First-principles data

[r2SCAN+U] monoclinic copper vanadium oxide (Cu3VO5) (P2/c): ΔHf = -1.34 eV per atom
[r2SCAN+rVV10] monoclinic scandium vanadium tungsten oxide (ScVWO7) (P21/c): ΔHf = -2.77 eV per atom
[r2SCAN+rVV10] LaNbF7 (P21/c): ΔHf = -3.76 eV per atom
[r2SCAN+rVV10] trigonal strontium molybdenum selenide (SrMo6Se6) (P-3): ΔHf = -0.81 eV per atom
[DFT-r2SCAN] rocksalt calcium selenide: ΔHf = -2.32 eV per atom [experiment: formation enthalpy = -368.4 kJ/mol]
[r2SCAN+U] CuOsO3 (R-3c): ΔHf = -0.96 eV per atom
[r2SCAN+rVV10] monoclinic Y2ZrN2S2 (P21/m): ΔHf = -2.17 eV per atom
[DFT-r2SCAN] trigonal Ca3Mg2As2S2 (P-3m1): ΔHf = -1.70 eV per atom
[r2SCAN+rVV10] monoclinic Bi2SiS5 (P21/c): ΔHf = -0.53 eV per atom
[DFT-r2SCAN] TiMnFe4 (F-43m): ΔHf = -0.12 eV per atom
[r2SCAN+U+rVV10] rhombohedral cobalt tellurite (R-3): ΔHf = -1.20 eV per atom
[r2SCAN+U] triclinic Ni(BF4)F2 (P-1): ΔHf = -2.40 eV per atom
[DFT-r2SCAN] Nb5Ru4B (P21/m): ΔHf = -0.38 eV per atom
[r2SCAN+rVV10] orthorhombic beryllium platinum selenide (BePtSe3) (Cmcm): ΔHf = -0.40 eV per atom
[DFT-r2SCAN] hexagonal lithium hafnium boride (LiHf4B6) (P-6m2): ΔHf = -0.81 eV per atom
[r2SCAN+rVV10] trigonal NbVO4F2 (P31): ΔHf = -2.89 eV per atom